bare (110)-oriented tungsten surface, surface W atom (bonded to H and 10 W, and to N of the adsorbate; 0.1 Å above the adsorbate-free surface's top heavy atom) beside the adsorbed product of the step N2H4 → NHNH2* + H* (N2H4 dissociates at a bond to H), coverage 0.88 per nm²; r2SCAN on r2SCAN+rVV10 geometries (remark: the product may have lower forms); Bader atomic charge q(W) in the electronic ground state 0.39 e; Bader atomic charge q(W) in the core-hole final state, hole charge counted -0.18 e